First-principles data

| compound | symmetry | case | method | result |
|---|---|---|---|---|
| Pd12Sn3Sb (palladium tin antimonide) | Pmm2 | with the lattice vectors of Cu12Sn3Sb | LAK | density of states within about 0.4 eV of the Fermi level 0.329 states/eV per atom |
| Pb3Ge13 (lead germanide) | P3m1 | +2.25% shear deformation between [1-100] and [0001] | LAK | density of states within about 0.4 eV of the Fermi level 0.128 states/eV per atom |
| IrRh | Pmmm | - | GGA-PBE | density of states within about 0.4 eV of the Fermi level 1.205 states/eV per atom |
| Cs6Cr2O5 (cesium chromium oxide) | Cm | +1% [100] uniaxial strain | WC | density of states within about 0.4 eV of the Fermi level 0.352 states/eV per atom; spin polarisation near the Fermi level 27.48 %; largest spin moment on one atom 2.095 μB |